Computed values

hydroxylated monoclinic HfO2(-111) surface with 2.3 terminal and 2.3 bridging OH groups per nm², reaction [C6H6N]* + HfCl4 → Cl* + [C6H6N]HfCl3 at a full inhibitor layer of aniline (bound by aniline + OH* → C6H6N* + H2O; 4.6 per nm²), 1.31 nm² cell by optB88-vdW//r2SCAN+rVV10 (remark: not checked against measurements) -> reaction energy to the adsorbed products, relative to the separated reactants -0.43 eV, reaction energy from the separated reactants to the separated products 0.49 eV
non-crystalline SiO2 with 4.1 surface OH groups per square nanometer, TiI4 adsorbed on a full inhibitor layer of (dimethylamino)trimethylsilane (bound by SiMe3(NMe2) + H* → SiC3H9* + C2H7N; 2.8 per nm²), less one molecule per cell,, 1.45 nm² cell, gas at 10 Pa by transition-state theory on r2SCAN+rVV10 (remark: not checked against measurements; one patch of a glass that a learned potential made; the slab has a lower form; with estimated vibrations) -> log10(equilibrium coverage) of the molecularly adsorbed species at 400 °C, as a fraction of sites and with reactions neglected -10.3
TiN(100) (clean surface), reaction RuCpEt(CO)2 → Ru(C5H5)(CO)2* + Et* (RuCpEt(CO)2 = dicarbonyl(cyclopentadienyl)(ethyl)ruthenium), 1.16 nm² cell by rev-vdW-DF2//r2SCAN+rVV10 (remark: r2SCAN+rVV10 missed its lab check on barriers; a structure isn't fully relaxed) -> barrier height measured from the adsorbed state 1.22 eV, transition-state level, with the zero of energy at the separated reactants -0.06 eV
bare Cu(111), reaction [C3H7O]* + HfCp(NMe2)3 → NMe2* + [C3H7O]Hf(C5H5)(NMe2)2 (HfCp(NMe2)3 = (cyclopentadienyl)tris(dimethylamido)hafnium) at a full inhibitor layer of isopropanol (bound by iPrOH → C3H7O* + ½ H2; 3.4 per nm²), less one molecule per cell,, 1.48 nm² cell by r2SCAN+rVV10 -> d(Hf–O) of the reacting pair at the TS 2.09 angstrom, d(Hf–N) of the reacting pair at the TS 3.14 angstrom, d(N–Cu) of the reacting pair at the TS 1.97 angstrom